{"formula": "an O vacancy with added NH near the interface of HfO2/SiO2 on Si0.75Ge0.25(001) strained to Si", "case": "0.1 Å into the amorphous SiO2 from interface 1, the upper (001) face of Si0.75Ge0.25 against SiO2", "xc": "r2SCAN", "remark": "one site in one model; this method missed its lab check", "equilibrium N-H bond length, charge state 0 [Å]": 1.017, "harmonic N-H stretch wavenumber, charge state 0 [cm^-1]": 3490, "anharmonic N-H stretch wavenumber, charge state 0 [cm^-1]": 3345, "harmonic ν̃(N–D) for defect charge 0 [cm^-1]": 2550, "N-D local vibrational mode (LVM) frequency with anharmonic correction, charge state 0 [cm^-1]": 2472}
{"formula": "gaseous 4-ClC6H4NH2", "case": "name: 4-chloroaniline", "xc": "ωB97X-D3(BJ)", "d(N-H) [Å]": 1.008, "d(N-C) [Å]": 1.397, "minimum C-C bond length [Å]": 1.393, "greatest internuclear distance between two C atoms bonded to each other [Å]": 1.404, "d(C-H) [Å]": 1.094, "d(C-Cl) [Å]": 1.736}
{"formula": "N on O's site with added H near the interface of amorphous SiO2 on amorphous InGaZnO4 (model 2)", "case": "1.8 Å into the amorphous SiO2 from interface 1", "xc": "r2SCAN", "remark": "one site in one model; this method missed its lab check", "equilibrium N-H bond length, charge state 0 [Å]": 1.017, "harmonic N-H stretch wavenumber, charge state 0 [cm^-1]": 3485, "anharmonic N-H stretch wavenumber, charge state 0 [cm^-1]": 3339, "harmonic ν̃(N–D) for defect charge 0 [cm^-1]": 2547, "N-D local vibrational mode (LVM) frequency with anharmonic correction, charge state 0 [cm^-1]": 2468}
{"formula": "V_O with NH added, near the amorphous Al2O3/amorphous InGaZnO4 interface", "case": "1.5 Å into the amorphous InGaZnO4 from interface 1", "xc": "r2SCAN", "remark": "one site in one model; this method missed its lab check", "equilibrium N-H bond length, charge state +2 [Å]": 1.021, "harmonic N-H stretch wavenumber, charge state +2 [cm^-1]": 3376, "anharmonic N-H stretch wavenumber, charge state +2 [cm^-1]": 3197, "harmonic ν̃(N–D) for defect charge +2 [cm^-1]": 2467, "N-D local vibrational mode (LVM) frequency with anharmonic correction, charge state +2 [cm^-1]": 2371}
{"formula": "an N dangling bond (backed by two Si) with added H near the interface of SiO2 on Si3N4 (model 2)", "case": "1.2 Å into the amorphous Si3N4 from interface 2", "xc": "r2SCAN", "remark": "one site in one model; this method missed its lab check", "equilibrium N-H bond length, charge state 0 [Å]": 1.007, "harmonic N-H stretch wavenumber, charge state 0 [cm^-1]": 3616, "anharmonic N-H stretch wavenumber, charge state 0 [cm^-1]": 3472, "harmonic ν̃(N–D) for defect charge 0 [cm^-1]": 2642, "N-D local vibrational mode (LVM) frequency with anharmonic correction, charge state 0 [cm^-1]": 2565}
{"formula": "V_O with NH added, near the amorphous Al2O3/amorphous InGaZn4O7 interface", "case": "0.1 Å into the amorphous Al2O3 from interface 1", "xc": "r2SCAN", "remark": "one site in one model; this method missed its lab check", "equilibrium N-H bond length, charge state +2 [Å]": 1.018, "harmonic N-H stretch wavenumber, charge state +2 [cm^-1]": 3426, "anharmonic N-H stretch wavenumber, charge state +2 [cm^-1]": 3264, "harmonic ν̃(N–D) for defect charge +2 [cm^-1]": 2503, "N-D local vibrational mode (LVM) frequency with anharmonic correction, charge state +2 [cm^-1]": 2417}
{"formula": "gaseous HiPr-fmd⁺", "case": "doublet, cation of: N,N'-diisopropylformamidine", "xc": "ωB97X-D3(BJ)", "d(N-H) [Å]": 1.022}
{"formula": "regular Si-Si bond with added NH near the interface of Si4O5N2 on Si(001)", "case": "1.0 Å into the Si from interface 1", "xc": "r2SCAN", "remark": "one site in one model; this method missed its lab check", "equilibrium N-H bond length, charge state 0 [Å]": 1.018, "harmonic N-H stretch wavenumber, charge state 0 [cm^-1]": 3467, "anharmonic N-H stretch wavenumber, charge state 0 [cm^-1]": 3319, "harmonic ν̃(N–D) for defect charge 0 [cm^-1]": 2533, "N-D local vibrational mode (LVM) frequency with anharmonic correction, charge state 0 [cm^-1]": 2454}
{"formula": "gaseous N2H2⁺", "case": "doublet, cation of: diazene", "xc": "ωB97X-D3(BJ)", "d(N-H) [Å]": 1.044, "d(N–N) [Å]": 1.155}